First-principles data

GGA-PBEsol predicts that rhombohedral Bi₂CoAlO₆ (R3, #146) has a volume of 10.9 A^3/atom.
GGA-PBEsol predicts that ScAlO3 (I4/mcm) (at 3 GPa) has a relative volume change of -1.408 %.
HSE06@PBE predicts that orthorhombic SnPtS₄ (Imma, #74) has a computed bandgap energy of 1.58 eV.
GGA-PBEsol gives monoclinic PdPt₃SiGe₃ (Pm, #6) (under biaxial strain of -1.6% in the (010) plane) a volume of 15.6 A^3/atom.
PBE+D3(BJ) gives trigonal Al₄TeSe₂S (P3m1, #156) a hole eff. mass (directional harmonic avg.) of 0.312 mₑ.
GGA-PBE gives hexagonal Hf₆AlSiC₄ (P6̄m2, #187) a computed bandgap energy of 0.00 eV.
MACE-MPA-0 (machine-learned potential) predicts that trigonal Al₂InGaO₆ (P3̄m1, #164) (under biaxial strain of -0.8% in the (0001) plane) has an E(ε) − E(0) of 1.515 meV per atom and an average in-plane stress (tensile positive) of -2.953 GPa.
GGA-PBE predicts that MnFe4Ni11 (Cm) (+2.4% biaxial strain in the (010) plane) has a cell length a of 8.185 Å, a b-axis length of 3.440 Å, a c-axis lattice parameter of 13.14 Å, a theoretical density of 8.367 g/cm³, a mean NN distance of 2.488 Å and a minimum distance from Mn to its nearest neighbors of 2.509 Å.